## rhombohedral MgTiN₂ in R-3m
WC results
calculated Eg: 0.32 eV

## rhombohedral LaLiSTe in R-3m, +1.5% (10-10) biaxial strain
HSE12s results
calculated Eg: 2.79 eV